{"compound": "H/Si(110) (H-capped everywhere but the reacting site)", "system": "band of the bend of SiH bonded to three Si (4 modes per cell) at the reacting site before the step Si2H5* → SiH* + SiH4(g) (at two bonded surface atoms (Si-Si2H5 and Si-H)), supercell cross-section 1.3 nm²", "method": "GGA-PBEsol", "remark": "not checked against measurements; rough, from few k-points", "IR band intensity per simulation cell (sum over both field directions parallel to the surface) [km/mol]": 1000}
{"compound": "α-cristobalite SiO2(101) with 4.9 single silanols per nm²", "system": "band of the rock of CH3 bonded to C (mixed with the antisymmetric N-C stretch of CH3 bonded to N; the highest in wavenumber of 4 such; one mode per cell) at the reacting site after the step O-H* + Mo(NtBu)2(NMe2)2 → O-Mo(NtBu)2(NMe2)* + HNMe2, 1.6 nm² cell", "method": "r²SCAN+rVV10", "remark": "not checked against measurements; the product may have lower forms", "absolute IR intensity A per cell (E-field perpendicular to the surface) [km/mol]": 0.9}